First-principles data

CrPtZnO3 in #156
functional: r²SCAN+U
remark: the magnetic order is undecided
max. atomic moment: 2.47 μ_B
saturation magnetization: 0.51 T
magnitude of the spin polarization at the Fermi level: 4 %
ferromagnetic stabilization energy relative to the lowest competing magnetic order: 0.0 meV per magnetic atom